1. hydroxyl-covered monoclinic HfO2(-111) with OH densities of 2.3 nm⁻² (terminal) and 2.3 nm⁻² (bridging), C atom (in C12H15HfO; bonded to H, 2 C and Hf; one of 8 alike) of the adsorbed product of the step O-Hf(MeCp)2(OMe)* + H2O → O-Hf(MeCp)2(OH)* + MeOH (earlier: Hf(MeCp)2Me(OMe) binds at O-H and loses Me as CH4), coverage 0.76 per nm²: HSE06 ΔSCF on r2SCAN+rVV10 geometries (remark: not checked against measurements; the product may have lower forms) core-level C 1s binding-energy shift (relative to C bonded to H, 2 C and Hf in gaseous Hf(MeCp)2Me(OMe), a mean over 4 such atoms) -0.02 eV
2. uncovered (0001) face of ruthenium, C atom (bonded to 3 C and Ru; one of 3 alike) of intact adsorbed (2,4-dimethylpentadienyl)(ethylcyclopentadienyl)ruthenium, coverage 0.99 per nm²: r2SCAN ΔSCF on r2SCAN+rVV10 geometries (remark: not checked against measurements; partly dissociated, with a bond stretched by over 18%) core-level C 1s binding-energy shift (relative to C bonded to 3 C and Ru in gaseous Ru(EtCp)(dmpd), a mean over 3 such atoms, after adding the adsorbate-free surface's work function) -0.34 eV, initial-state part of the C 1s shift (relative to C bonded to 3 C and Ru in gaseous Ru(EtCp)(dmpd), a mean over 3 such atoms, after adding the adsorbate-free surface's work function) 2.01 eV, final-state (screening) part of the C 1s shift (relative to C bonded to 3 C and Ru in gaseous Ru(EtCp)(dmpd), a mean over 3 such atoms, after adding the adsorbate-free surface's work function) -2.35 eV
3. uncovered (110) face of tungsten, C atom (bonded to 3 C and Ru, and to W of the surface) of intact adsorbed (2,4-dimethylpentadienyl)(ethylcyclopentadienyl)ruthenium, coverage 0.88 per nm²: r2SCAN ΔSCF on r2SCAN+rVV10 geometries (remark: not checked against measurements; partly dissociated, with a bond stretched by over 18%) core-level C 1s binding-energy shift (relative to C bonded to 3 C and Ru in gaseous Ru(EtCp)(dmpd), 1.43, 1.43, 1.50 and 2.15 Å from its heavy neighbours, after adding the adsorbate-free surface's work function) -0.39 eV, initial-state part of the C 1s shift (relative to C bonded to 3 C and Ru in gaseous Ru(EtCp)(dmpd), 1.43, 1.43, 1.50 and 2.15 Å from its heavy neighbours, after adding the adsorbate-free surface's work function) 2.01 eV, final-state (screening) part of the C 1s shift (relative to C bonded to 3 C and Ru in gaseous Ru(EtCp)(dmpd), 1.43, 1.43, 1.50 and 2.15 Å from its heavy neighbours, after adding the adsorbate-free surface's work function) -2.40 eV
4. hydroxylated α-Al2O3(0001) (15.3 bridging OH/nm²), C atom (in C4H10AlO2; bonded to 3 H and C; one of 2 alike) of the adsorbed product of the step O-AlMe(OiPr)* + H2O2 → O-Al(OMe)(OiPr)* + H2O (earlier: AlMe2(OiPr) monomer binds at O-H and loses Me as CH4), coverage 0.73 per nm²: PBEsol ΔSCF on r2SCAN+rVV10 geometries (remark: not checked against measurements; the product may have lower forms) C 1s binding energy minus that of C bonded to 3 H and one C in gaseous AlMe2(OiPr) -1.41 eV
5. uncovered (111) face of iridium, C atom (in C5H7CuO2; bonded to O and 2 C; one of 2 alike) of the adsorbed product of the step Cu(acac)2 → Cu(acac)* + acac*, coverage 0.98 per nm²: PBEsol ΔSCF on r2SCAN+rVV10 geometries (remark: not checked against measurements; the product may have lower forms; a charge-transfer final state, so the main line may lie higher) XPS chemical shift of C 1s vs. C bonded to 4 H in CH4(g) (adsorbate-free surface work function added) 0.81 eV
6. F-terminated Si(100)-(2×1) (one F per dimer atom), C atom (bonded to 3 H and N; one of 10 alike) of intact adsorbed Ta(NMe2)5, coverage 0.85 per nm²: HSE06 ΔSCF on r2SCAN+rVV10 geometries (remark: not checked against measurements; at best metastable, as a reacted form is lower) C 1s core-level shift referenced to C with 3 H neighbours and one N neighbour in Ta(NMe2)5 vapour 0.36 eV
7. clean NiSi(010) (Pnma setting, b the shortest axis), C atom (bonded to 3 H and N; one of 2 alike) of intact adsorbed SiH3(NMe2), coverage 0.89 per nm²: PBEsol ΔSCF on r2SCAN+rVV10 geometries (remark: not checked against measurements; the thin slab distorts; the surface is metastable, as it has a lower form) core-level C 1s binding-energy shift (relative to C bonded to 3 H and N in gaseous SiH3(NMe2), after adding the adsorbate-free surface's work function) -0.86 eV
8. 4H-silicon carbide, pair made of gallium substituting for silicon and oxygen substituting for carbon (GaSi–OC), 4H polytype, charge +1, on the Si site with 4 C at 1.89 to 1.90 Å and the C site with 4 Si at 1.88 to 1.90 Å, atom: C with 3 Si at 1.85 to 1.88 Å and 1 Ga at 1.94 Å, 1.9 Å from the defect: PBEsol ΔSCF on r2SCAN geometries (remark: such values missed their lab check) C 1s XPS chemical shift vs. the equivalent site in the defect-free crystal 0.07 eV, C 1s core-level shift with respect to the site-averaged pristine bulk value 0.10 eV